Calculated properties

[r2SCAN+rVV10] amorphous Si3N4 with 4.3 NH2 and 4.3 NH per nm², carrying the product of N-H* + Mo(NtBu)2(NMe2)2 → N-Mo(NtBu)2(NMe2)* + HNMe2, reaction Mo(NtBu)2(NMe2)* + H2 → MoH(NtBu)(NHtBu)(NMe2)*, supercell area of 2.33 nm² (remark: one patch of a glass that a learned potential made; the slab has a lower form): H–N separation at the saddle point for the bond that forms = 1.31 Å, Mo–H separation at the saddle point for the bond that forms = 2.07 Å, H-H distance at the transition state, for a bond that the reaction breaks = 1.07 Å, TS imaginary frequency (lower bound) = 1403 1/cm
[r2SCAN+rVV10] methyl-terminated amorphous SiO2 with residual OH (2.8 Si-CH3 and 1.4 OH per nm²), a model of SiOCH, reaction O-H* + SiH2(NEt2)2 → O-SiH2(NEt2)* + HNEt2 (SiH2(NEt2)2 = bis(diethylamino)silane), supercell area of 1.45 nm² (remark: one patch of a glass that a learned potential made; the slab may have a lower form): H–N separation at the saddle point for the bond that forms = 1.07 Å, Si–O separation at the saddle point for the bond that forms = 2.54 Å, O–H separation at the saddle point for the bond that breaks = 1.55 Å, Si–N separation at the saddle point for the bond that breaks = 1.87 Å, TS imaginary frequency (lower bound) = 83 1/cm, zero-point energy difference between the transition state and the separated reactants = 0.10 eV